Calculated properties

Substitutional Ti on the Si site in α-Si3N4 [P31c] (Wyckoff 6c, CN = 4 (N), d_avg = 1.74 Å) was studied in DD-RSH-CAM (remark: this charge state isn't settled), where its Ti–N nearest-neighbour bond length for charge +1 equals 1.86 angstrom, its magnitude of the Ti displacement from its lattice site for defect charge +1 equals 0.12 angstrom, its Ti–N nearest-neighbour bond length for charge 0 equals 1.87 angstrom, its magnitude of the Ti displacement from its lattice site for defect charge 0 equals 0.09 angstrom, its Ti–N nearest-neighbour bond length for charge -1 equals 1.91 angstrom and its magnitude of the Ti displacement from its lattice site for defect charge -1 equals 0.16 angstrom.